NbScN2O (Cmmm, no. 65), uniaxial strain ∥ [010]: +1% | DFT-PBE | lattice constant a 5.489 Å | lattice constant b 10.74 Å | lattice constant c 5.613 Å | density 3.650 g/cm³ | mean distance to the nearest neighbour 1.962 Å | shortest distance from Sc to its first shell of neighbours 1.878 Å
Mo2WNbS8 (Imm2, no. 44) | optB86b-vdW | computed band gap 0.00 eV
In (Cmme, no. 67), under an applied pressure of 1 GPa | DFT-PBEsol | density of states within about 0.4 eV of the Fermi level 0.466 states/eV per atom
GaIn6SbAs6 (R3m, no. 160), under an applied pressure of 1 GPa | DFT (r2SCAN) | change in volume -1.683 %
h-MgO, under an applied pressure of 12 GPa | DFT (r2SCAN) | lowest optical phonon at the zone centre (negative if imaginary) 312.1 cm⁻¹
Hf2Ta3V2C7 (R3m) | MACE-MPA-0 (machine-learned potential) | formation energy -0.68 eV/atom
VCdO3 (P4mm, no. 99) | DFT-PBEsol | bulk modulus 76 GPa
ordered Zr0.5Ti0.5S2 (P-3m1, no. 164), shear strain of +5.4% between the [0001] and [1-100] directions | MACE-MPA-0+D3(BJ) (machine-learned potential) | lowest optical phonon at the zone centre (negative if imaginary) 24.16 cm⁻¹
Fe2YB (P6_222, no. 180) | DFT-PBE | largest spin moment on one atom 1.790 μB
Al3P2As (I-4m2, no. 119) | DFT-PBEsol (remark: doubtful) | mean electron effective mass 0.32 m_e
In3PAs2 (Pmm2, no. 25), +2% equibiaxial strain in (001) | MACE-MPA-0 (machine-learned potential) (remark: without LO-TO splitting) | highest zone-center phonon frequency 306 cm-1
TaFeBa2O6 (P4/mmm, no. 123) | DFT-PBEsol (remark: not the ground state; doubtful: it includes the strain energy of another functional's geometry) | formation energy -2.61 eV/atom
Sn4CuAu3 (C2/m, no. 12), +2% equibiaxial strain in (001) | TPSS | density of states within about 0.2 eV of the Fermi level 0.344 states/eV per atom
NbHfN2 (C2/m, no. 12), uniaxial strain ∥ [100]: +2.4% | DFT-PBE | longest distance from Hf to its first shell of neighbours 2.293 Å | mean transverse strain -0.622 %
GaAuTe2 (P4/nmm, no. 129), (001) biaxial strain, ε_∥ = +3%, ε_⊥ = 0 | DFT-PBE (remark: doubtful) | energy relative to the unstrained cell 18.99 meV/atom
Pt2Co2Fe (I4/mmm, no. 139), lattice fixed to that of FeCo2Ni2 | DFT-PBE | density of states within about 0.2 eV of the Fermi level 1.425 states/eV per atom | spin polarisation near the Fermi level -7.21 % | largest spin moment on one atom 2.079 μB
CoSi (F-43m) | revPBE | volume 16.6 Å³/atom
MgGeN2 (R3m, no. 160) | DFT-PBE | volume 12.3 Å³/atom
ReC2 (P6_3/mmc, no. 194) | DFT-PBEsol | density of states within about 0.2 eV of the Fermi level 0.393 states/eV per atom
GeYSbS4 (I-4m2, no. 119) | DFT-PBEsol | formation energy -0.86 eV/atom
BAlAsSb (P3m1, no. 156) | DFT-PBE | volume 21.1 Å³/atom
PdSeS (P2_1/c, no. 14) | rev-vdW-DF2 | volume 20.2 Å³/atom
YNa2Te2F (Cmmm, no. 65) | PET-MAD-S 1.6 (machine-learned potential) | formation energy -1.93 eV/atom
Ni4GeSi3 (Pm), +3% biaxial strain in the (001) plane | PET-OMat-S (machine-learned potential) | volume 12.8 Å³/atom
ordered CdS0.5Se0.25Te0.25 (Cm, no. 8), uniaxial strain ∥ [010]: +1.5% | DFT-PBEsol | lattice constant a 15.74 Å | lattice constant b 4.359 Å | lattice constant c 7.349 Å | density 5.353 g/cm³ | mean distance to the nearest neighbour 2.586 Å | shortest distance from Cd to its first shell of neighbours 2.539 Å
GaN (Fmm2, no. 42), under an applied pressure of 1.5 GPa | rVV10 (remark: doubtful) | lowest optical phonon at the zone centre (negative if imaginary) -92.96 cm⁻¹
ordered Mg0.2Cd0.2Zn0.6O (R3m, no. 160) | DFT-PBE | lattice constant a 3.320 Å | lattice constant c 41.26 Å | density 5.223 g/cm³ | mean distance to the nearest neighbour 2.007 Å
Sn2ZrCu2Ca (R3m, no. 160) | DFT-PBE | density of states within about 0.2 eV of the Fermi level 0.206 states/eV per atom
AlFe3H (Pm-3m, no. 221), uniaxial strain ∥ [110]: -2.4% | DFT (LDA) | density of states within about 0.2 eV of the Fermi level 1.005 states/eV per atom | spin polarisation near the Fermi level -53.14 % | largest spin moment on one atom 1.955 μB
ordered W0.25Mo0.75Te2 (Pmm2, no. 25), (010) biaxial strain, ε_∥ = +1.6%, ε_⊥ = 0 | DFT (LDA) | computed smallest direct gap 0.867 eV
Nb5C2N3 (R-3m, no. 166), +2% equibiaxial strain in (10-10) | DFT-PBE | volume 11.3 Å³/atom
InGaSe2, sheet, -0.8% uniaxial strain in its plane, at right angles to a shortest lattice vector | DFT-PBE (remark: doubtful) | electron affinity 4.37 eV